Simulation summary

Task: estimate the r²SCAN result for Y4N3 (R-3m).
Answer: ratio of the two largest principal plasma energies (smaller/larger) 1, flat-surface absorptance averaged over the solar spectrum 58 %, visible light transmission (VLT) at 10 nm film thickness 71 %, quasi-static Q_LSPR (−ε1/ε2) at 633 nm 0.28, optical reflectivity at a wavelength of 633 nm 38 % and reflectance contrast between polarisations at 633 nm 25 points

Task: estimate the r²SCAN result for Ba1 Pd2 Sn1 (Pmmn, no. 59).
Answer: ratio of the two largest principal plasma energies (smaller/larger) 0.86, flat-surface absorptance averaged over the solar spectrum 43 %, visible light transmission (VLT) at 200 nm film thickness 0.00 %, quasi-static Q_LSPR (−ε1/ε2) at 555 nm 0.34, optical reflectivity at a wavelength of 555 nm 54 % and reflectance contrast between polarisations at 555 nm 13 points